r²SCAN run on tetragonal Co2Ag2Ru [I4mm] (remark: doubtful: it relaxed to a cell whose proportions differ from the given one's by over 8%) finished: ΔHf = 0.3 eV atom⁻¹
HSE06 run on orthorhombic Y2Au3Si [Pmm2] (remark: doubtful: it includes the strain energy of another functional's geometry) finished: ΔHf = -0.9 eV atom⁻¹
r2SCAN+D3(BJ) run on monoclinic Ta2CdBr6 [C2/m] finished: ΔHf = -1.0 eV atom⁻¹
vdW-DF-cx run on rhombohedral PtN2O2 [R-3m] finished: ΔHf = -0.5 eV atom⁻¹
PET-OMAD-S (machine-learned potential) run on rhombohedral IrRu6 [R-3m] finished: ΔHf = 0.1 eV atom⁻¹
SCAN+rVV10 run on cubic RhNiAl2 [Fm-3m] finished: ΔHf = -1.0 eV atom⁻¹
r²SCAN run on trigonal Hg2MgTe3 [P-3m1] finished: ΔHf = -0.3 eV atom⁻¹
RPA@r2SCAN run on rhombohedral Li3O2 [R-3m] (remark: doubtful: it includes the strain energy of another functional's geometry) finished: ΔHf = -1.3 eV atom⁻¹
MACE-MPA-0 (machine-learned potential) run on MoRu5Si4 [P4/mmm] finished: ΔHf = -0.5 eV atom⁻¹
rVV10 run on C6H5IN2 [P-1] finished: ΔHf = -0.1 eV atom⁻¹
HSE06 run on trigonal MgZn5Se4Te2 [P31m] finished: ΔHf = -0.9 eV atom⁻¹
HSE06 run on monoclinic La3In2Ge4 [C2/m] (remark: doubtful: it includes the strain energy of another functional's geometry) finished: ΔHf = -0.7 eV atom⁻¹
r²SCAN run on hexagonal CsGeBi [P63mc] finished: ΔHf = -0.2 eV atom⁻¹
LDA run on trigonal In5AlP4As2 [P3m1] (remark: doubtful: it includes the strain energy of another functional's geometry) finished: ΔHf = -0.3 eV atom⁻¹
r²SCAN run on trigonal Sn3Mn3Se2Te4 [P3m1] (remark: doubtful: it includes the strain energy of another functional's geometry) finished: ΔHf = -0.3 eV atom⁻¹
r²SCAN run on monoclinic ordered Ga0.625Al0.375P0.75As0.25 [Cm] finished: ΔHf = -0.6 eV atom⁻¹
LDA run on Ag2FeSnS4 [Fmm2] (remark: doubtful: it includes the strain energy of another functional's geometry) finished: ΔHf = -0.3 eV atom⁻¹; vs lab value: Ag2FeSnS4 (phase not stated): formation enthalpy = -330.18 kJ/mol (298 K, EMF)
PET-MAD-S 1.6+D3(BJ) (machine-learned potential) run on monoclinic LiCdCl3 [C2/m] finished: ΔHf = -1.6 eV atom⁻¹
LAK run on monoclinic CrAg5 [C2/m] (remark: doubtful: it includes the strain energy of another functional's geometry) finished: ΔHf = 0.2 eV atom⁻¹
HSE06 run on rhombohedral Sc8AsP3Se4 [R-3m] finished: ΔHf = -1.8 eV atom⁻¹
LDA run on hexagonal ZrSe [P-62m] (remark: doubtful: it includes the strain energy of another functional's geometry) finished: ΔHf = -1.1 eV atom⁻¹
PET-OMat-S (machine-learned potential) run on monoclinic Pt2NbS6 [C2/m] (remark: doubtful: it includes the strain energy of another functional's geometry) finished: ΔHf = -0.5 eV atom⁻¹
revTPSS run on YZr4TiGe4 [P4/m] (remark: doubtful: it includes the strain energy of another functional's geometry) finished: ΔHf = -0.9 eV atom⁻¹
PBEsol run on PdAg2Se [Cmcm] finished: ΔHf = -0.1 eV atom⁻¹
r²SCAN run on rhombohedral ordered Ti0.25Zr0.75S1.5Se0.5 [R-3m] finished: ΔHf = -1.7 eV atom⁻¹
r²SCAN run on tetragonal Li4HfS4 [I-42m] finished: ΔHf = -1.5 eV atom⁻¹
r²SCAN run on arsenopyrite-type RhSb2 finished: ΔHf = -0.5 eV atom⁻¹
WC run on monoclinic CsCdSbP2 [C2/m] (remark: doubtful: it includes the strain energy of another functional's geometry) finished: ΔHf = -0.2 eV atom⁻¹
LDA run on orthorhombic MnFe3 [Pmma] (remark: doubtful: it includes the strain energy of another functional's geometry) finished: ΔHf = 0.1 eV atom⁻¹
HSE06 run on Ta3TiO8 [I-42m] finished: ΔHf = -2.7 eV atom⁻¹
HSE06 run on tetragonal In2Cu2Sn3 [I4/mmm] (remark: doubtful: it includes the strain energy of another functional's geometry) finished: ΔHf = 0.1 eV atom⁻¹
vdW-DF-cx run on CoPtIr2Si4 [Pm] (remark: doubtful: it includes the strain energy of another functional's geometry) finished: ΔHf = -0.7 eV atom⁻¹